With r²SCAN, we obtain for the (V_Si–Li_i) defect complex in Si (silicon) (net spin 3 μB at charge 0 and 2 μB at charge -1) (remark: the spin is unsure; from an extrapolated curve; such barriers missed their lab check, and real ones can be far lower) a classical activation energy for electron capture at charge 0, from the CC diagram of 0.41 eV and a classical h⁺ capture barrier (CCD curve crossing, q_initial = -1) of 0.30 eV.
With HSE06 on r2SCAN geometries, we obtain for an O atom (bonded to 2 In and 1 Ga at 1.82 to 2.13 Å) in amorphous indium gallium oxide with an atomic In:Ga ratio of 3:1 (defect-free, quenched sample 3) (remark: such values missed their lab check; a learned potential made the glass) a C_Q(¹⁷O) of -3.36 MHz.